First-principles data

Mg on Ga's site next to P on N's site in wurtzite GaN [P63mc] (charge 0, spin 1/2, about C3v symmetry, nucleus: Ga with 4 N at 1.93 to 1.98 Å, 4.92 Å from the atom with the most spin, mean of 3 alike) was studied in HSE (remark: rough, as it's sensitive to the k-mesh; the isotropic part lacks core polarization), where its gallium-69 hyperfine parameter along the principal axis of weakest coupling equals -0.63 MHz, its ⁶⁹Ga principal hyperfine coupling constant (second largest in magnitude) equals -8.55 MHz and its gallium-69 hyperfine parameter along the principal axis of strongest coupling equals -8.66 MHz.

Within HSE, a Li dopant on a Ga site paired with a Ti dopant on a Ga site in beta-Ga₂O₃ (charge +2, spin 3/2, on the Ga site with 4 O at a mean 1.84 Å and the Ga site with 6 O at a mean 2.00 Å, about Cs symmetry, nucleus: Ga with 6 O at 1.93 to 2.05 Å, 2.03 Å from the atom with the most spin, mean of 2 alike) (remark: the ground state is unsure; the isotropic part lacks core polarization) is found to have a gallium-69 hyperfine parameter along the principal axis of weakest coupling of -20.5 MHz, a ⁶⁹Ga principal hyperfine coupling constant (second largest in magnitude) of -20.8 MHz and a gallium-69 hyperfine parameter along the principal axis of strongest coupling of -21.4 MHz.

Se on As's site next to a vacancy of Ga in zinc-blende GaAs [F-43m] (charge -1, spin 1/2, about Cs symmetry, nucleus: Ga with 4 As at 2.43 to 2.47 Å, 2.43 Å from the atom with the most spin, mean of 2 alike) was studied in HSE (remark: probably depends on the cell's size; the isotropic part lacks core polarization), where its gallium-69 hyperfine parameter along the principal axis of weakest coupling equals -31.3 MHz, its ⁶⁹Ga principal hyperfine coupling constant (second largest in magnitude) equals -36.1 MHz and its gallium-69 hyperfine parameter along the principal axis of strongest coupling equals -38.1 MHz.

Within HSE, a Ga dopant on a Zr site paired with a Ta dopant on a Zr site in m-ZrO₂ (charge -1, spin 1/2, about C1 symmetry, nucleus: Ga with 6 O at 1.92 to 2.23 Å, part of the defect, 3.71 Å from the atom with the most spin) (remark: the isotropic part lacks core polarization) is found to have a gallium-69 hyperfine parameter along the principal axis of weakest coupling of 30.8 MHz, a ⁶⁹Ga principal hyperfine coupling constant (second largest in magnitude) of 30.9 MHz and a gallium-69 hyperfine parameter along the principal axis of strongest coupling of 32.8 MHz.